Crystal, Symmetry, Method, Remark, Result, experiment
Ca2Zn3Al, Cm, DFT (r2SCAN), -, mean Bader basin volume V_Bader of Ca 14.7 Å3; mean Bader basin volume V_Bader of Zn 25.0 Å3; mean Bader basin volume V_Bader of Al 22.4 Å3, -
ZrRuZn11, C2/m, DFT (r2SCAN), -, computed E_gap 0.00 eV, -
Ca(IO3)2·H2O, P21/c, r²SCAN shifted to the HSE06 gap, -, principal index of refraction at λ = 589 nm with vibration direction 42° from c 1.88; refractive index for 589 nm light polarised at an angle of 37° to the a-axis 1.90; RI at 589 nm (along b) 1.97, "refractive index = 1.7985 (brueggenite, at 589 nm)"
FrAcF4, P4/mmm, DFT (r2SCAN), -, mean Bader charge on francium atoms 0.93 e; mean Bader charge on actinium atoms 2.48 e; mean Bader charge on fluorine atoms -0.85 e, -
Na2MgRhF8, Cmmm, DFT (r2SCAN), -, net spin moment 0.08 Bohr magnetons per atom, -
LiLa3B2O8, P-3m1, DFT (r2SCAN), -, modulus of the boron nuclear quadrupole coupling e²Qq/h 0.387 MHz; maximum boron nuclear quadrupole resonance (NQR) frequency 0.193 MHz, -
Ca3Cu2Zn2Si4, Immm, DFT (r2SCAN), -, ρλ product along the least favorable axis 30.9 ×10⁻¹⁶ Ω m², -
La2CuMnO6, C2/m, r²SCAN+U, -, nearest-neighbour bond length d(Mn–O) 1.89 Å; nearest-neighbour bond length d(Cu–O) 1.97 Å; nearest-neighbour bond length d(La–O) 2.37 Å, -
ordered KTe0.5Se1.5, P21/c, r²SCAN+rVV10, -, mean Bader basin volume V_Bader of K 22.1 Å3; mean Bader basin volume V_Bader of Te 31.6 Å3; mean Bader basin volume V_Bader of Se 43.6 Å3, -
Ag2RhV2S6, P-1, DFT (r2SCAN), "With all its spins parallel, the crystal lies 96 meV per spin above this order in r2SCAN, which is far more than in the model. So its spins don't follow the model, and none of these values can be relied on", mean combined spin moment of each V atom and the polarization it induces 1.47 μB, -
BiPuO4, I41/amd, DFT (r2SCAN), -, J_s 0.44 T; spin polarization at the Fermi level 89 %, -
Fr2SiP2, Ibam, r²SCAN+rVV10, -, electric field gradient V_zz at Fr -15.0 ×10²¹ V/m²; asymmetry parameter of the electric field gradient at Fr 0.39; electric field gradient V_zz at Si -0.65 ×10²¹ V/m²; asymmetry parameter of the electric field gradient at Si 0.41; electric field gradient V_zz at P 6.42 ×10²¹ V/m²; asymmetry parameter of the electric field gradient at P 0.81, -
Ca2CrMoO6, P21/c, r²SCAN+U, -, effective mass of electrons along the crystallographic b axis 0.96 mₑ; m_e*[100] 1.3 mₑ; electron effective mass perpendicular to the ab plane 11 mₑ, -
ZnGa8Al2, P4/mmm, DFT (r2SCAN), -, Zn 3d partial density of states at the Fermi level per eV per Zn atom 0.014; Ga 4s partial density of states at the Fermi level per eV per Ga atom 0.11; Ga 4p partial density of states at the Fermi level per eV per Ga atom 0.28; Al 3p partial density of states at the Fermi level per eV per Al atom 0.21, -
Ba2NiFe10Sn2O22, P-3m1, r²SCAN+U, -, depth of the other spin channel's band edge below the valence band maximum 0.00 eV; conduction band edge splitting ΔE_c between spin channels 0.55 eV, -
SrCuVO4(OH), P212121, DFT (r2SCAN), -, nearest-neighbour bond length d(O–H) 0.98 Å; nearest-neighbour bond length d(V–O) 1.70 Å; nearest-neighbour bond length d(Cu–O) 1.91 Å; nearest-neighbour bond length d(Sr–O) 2.51 Å, -
RbSb2(PO4)(SO4)2, P-1, DFT (r2SCAN), -, effective mass of electrons 1.60 mₑ, -
Y4GeSeS2, P2/m, hybrid DFT (HSE06), -, computed E_gap 0.00 eV, -
Rb2TeS4, C2/m, r²SCAN+rVV10, -, ΔH_f -0.76 eV per atom, -
C15H11ClO, P-1, r²SCAN+rVV10, -, nearest-neighbour bond length d(C–H) 1.08 Å; nearest-neighbour bond length d(C–O) 1.23 Å; nearest-neighbour C–C distance 1.35 Å; nearest-neighbour bond length d(C–Cl) 1.74 Å, -
C14H15ClCuN2O7, P-1, r²SCAN+rVV10, -, depth of the other spin channel's band edge below the valence band maximum 0.03 eV; conduction band edge splitting ΔE_c between spin channels 1.08 eV, -
Y4SnSb2Se, P2/m, r²SCAN+rVV10, -, ρλ product along the least favorable axis 84.4 ×10⁻¹⁶ Ω m², -
Yb3Ir3Ga8, Immm, DFT (r2SCAN), -, ΔH_f -0.65 eV per atom, -
V5Cr4Zn, P4/mmm, DFT (r2SCAN), -, mean Bader charge on vanadium atoms 0.51 e; mean Bader charge on chromium atoms -0.45 e; mean Bader charge on zinc atoms -0.75 e, -